Simulation summary

compound, symmetry, functional, remark, energy of mixing from CrSi2 and CrSn2 in the Fddd structure [meV/atom]
ordered CrSn₀.₅Si₁.₅, "C2, #5", DFT-PBEsol, doubtful: the cell and its end members may not have kept one structure, 202.2